DFT results

an isolated slab with 5 metal-atom layers built from bulk P42/nmc Hf0.5Zr0.5O2 in the (101) orientation (indexed on a 3.6 × 3.6 × 5.2 Å cell, Hf and Zr in alternate planes, with 1 HF taken up on each face per 45 Å² cell) was studied in PBEsol on r2SCAN+rVV10 geometries (remark: not checked against measurements; the bare film is only metastable), where its adsorption energy per HF relative to the bare film (negative if favorable) equals -2.220 eV. RuO(cymene) adsorbed on Ru(10-11) (cymene: p-cymene) was studied in optB88-vdW//rev-vdW-DF2 (remark: the same calculation in rev-vdW-DF2 missed its lab check; an adsorbate's ring lies on the surface, and has nearly left its metal), where its formation energy taking Ru(s), CH4(g), H2O(g) and H2(g) as the reference states equals 6.39 eV. interstitial O near the interface of HfO2 on GaN(0001) (3.5 Å into the amorphous HfO2 from interface 1, the Ga face, (0001), of GaN against HfO2, bonded to 3 Hf + 1 O at charge 0, bonded to 4 Hf at charge -2) was studied in HISS (remark: one site in one model; includes a wider rearrangement of the stack; not converged with the cell's size; the same calculation in HSE06 missed its lab check), where its U_eff = E(q+1) + E(q−1) − 2E(q) at q = -1 equals -1.48 eV. The band of the Si-O stretch of OH bonded to Si (the lower in wavenumber of 2 such; one mode per cell) at the reacting site after the step O-Ru(EtCp)* + N2H4 → O-Ru(NHNH2)* + EtCpH (earlier: Ru(EtCp)(dmpd) binds at O-H and loses dmpd as Hdmpd; dmpd = 2,4-dimethylpentadienyl) on α-cristobalite SiO2(101) surface with 4.9 single silanol groups per nm² (1.6 nm² cell) was studied in DFT (PBEsol) (remark: the product may have lower forms), where its ⟨d⟩ of the stretching bonds equals 1.638 Å. Within DFT (r2SCAN), an SnS-type monolayer of PbGeSSe (Ge and S above, Pb and Se below) (in a form with the polar displacement along the diagonal, on its own relaxed lattice) (remark: not checked against measurements) is found to have a total-energy difference E − E(polar) of 62.99 meV per 4-atom cell. Within ωB97M-V/SMD//B3LYP-D4, the Ga2O3 model cluster GaF2(H2O)-OGa(OH)2(H2O) at the first transition state of its gallium–oxygen bond cleavage by HF in aqueous medium (3 further explicit waters, etchant at 1 mol/L, a path on which the metal first binds the new group; at this point: Ga-F forms and H transfer) is found to have a Wiberg index for the partially formed Ga-F bond of 0.10. Within transition-state theory on r2SCAN+rVV10, the reaction Si-N + HBr → Si-Br + H-N of one molecule with one Si-N bond in vitreous Si4O5N2 (at one 1.62 Å bond picked for a low transition state, with the attacked Si bonded to 4 N, and the leaving N to 2 Si at an angle of 142° to the bond) (remark: not checked against measurements; a learned potential made the glass; the highest of 2 saddles; the attacked bond doesn't fully break; no tunnelling or back reaction) is found to have a log10 prefactor (s⁻¹, incl. ZPE term, 900 °C) of 11.8. the reactant complex of the gas-phase protolysis Cu(P(CH3)3)Cp + HCOOH → Cu(P(CH3)3)(HCOO) + CpH (singlet) was studied in r2SCAN-D4//ωB97X-D3(BJ) (remark: not checked against measurements), where its enthalpy relative to the separated reactants at 298 K equals -34.7 kJ/mol. a shorted capacitor of polar (Pca21) Hf0.5Zr0.5O2 (001) between Mo(110) electrodes (8 cation planes thick, ordered alloy, bcc Mo strained to fit the film, abrupt single-domain model, polarization counted from cubic fluorite, with Sr in place of all the outermost cations and 1 O removed for each outermost cation at its top interface, polarized toward the top interface) was studied in RPBE on r2SCAN+rVV10 geometries (remark: not checked against measurements; the film became distorted at an interface), where its Φn(top interface) − Φn(stoichiometric top interface) equals 1.10 eV. A surface Ti atom (bonded to 6 O; 1.5 Å below the adsorbate-free surface's top heavy atom) beside intact adsorbed Si(nPr)Cl3 on hydroxylated anatase TiO2(001) surface (4.7 terminal OH/nm²) (coverage 0.78 per nm²) was studied in PBEsol ΔSCF on r2SCAN+rVV10 geometries (remark: its lab check passed, but had no case like this; the real surface's full reconstruction is left out; its calibration, in a metal, may not carry over; less sure, as electrons probably drifted into a level that the hole pulls down; less sure for a transition metal in a compound), where its BE(Ti 2p3/2) relative to E_vac of the surface prior to adsorption (single-line experimental calibration) equals 462.87 eV. the monocation [Ge(C2H5NO2)(OH)(H2O)]⁺ in water solution (trigonal pyramidal, singlet, ligand bound by 1 carboxyl O, protonated at amine N; ligand, in any protonation state: glycinate) was studied in B3LYP-D4/C-PCM with no outer waters, where its d(Ge–O_carboxyl) equals 2.012 Å, its Ge–O(hydroxo) bond length equals 1.845 Å and its Ge–O(water) bond distance equals 2.140 Å. An O atom (bonded to 1 In and 2 Zn; to 1 In, 1 Ga and 2 Zn without the defect; 3.86 Å from the defect) at interstitial H (charge +1; as a hydroxyl; nearest metals In at 2.6 Å, Zn at 2.7 Å, In at 2.8 Å, In at 2.8 Å and Ga at 2.9 Å) in amorphous In-Ga-Zn-O (In:Ga:Zn = 5:1:6) was studied in LAK on r2SCAN geometries (remark: such values missed their lab check; a learned potential made the glass), where its ¹⁷O C_Q equals 4.98 MHz. Within RPBE on rescaled rev-vdW-DF2 geometries, the RuAl(110) slab with one Zn atom substituted at the Al site 4.2 Å below its Al/Ru-terminated surface (remark: the same calculation in rev-vdW-DF2 missed its lab check on pure metals) is found to have a Zn-for-Al substitution energy vs. solid zinc and aluminum of 1.65 eV. A Cl atom (in Cl4W; bonded to W, and to Al of the surface; one of 2 alike) of the adsorbed product of the step WCl5 → WCl4* + Cl* on bare Al(111) surface (coverage 0.91 per nm²) was studied in r2SCAN on r2SCAN+rVV10 geometries (remark: the product may have lower forms), where its net Bader charge of the chlorine atom in the ground state equals -0.73 e, its q_Bader(Cl) with the core hole (hole charge included) equals -0.10 e and its adsorbate's uptake of Bader electrons in response to core ionisation (overstates the charge transfer) equals 0.59. Within r2SCAN+rVV10//rev-vdW-DF2, the reaction TiCp2* → Ti(cyclo[CCHCHCHCH])(Cp)* + H* on Si/Ti-terminated C54-TiSi2(131) (axes a < b < c) (remark: this method puts whole depositions too far uphill; an adsorbate's ring lies on the surface, and has nearly left its metal) is found to have a ΔE of reaction with adsorbates at infinite separation of 0.04 eV. wurtzite GaN alloyed with Ca and Nb at 8.33% and 4.17% of the cation sites, respectively (stress-free, one quasi-random Ga42Ca4Nb2N48 cell) was studied in DFT (PBEsol) (remark: not checked against measurements), where its open-circuit longitudinal sound velocity along the c axis equals 7.28 km s⁻¹.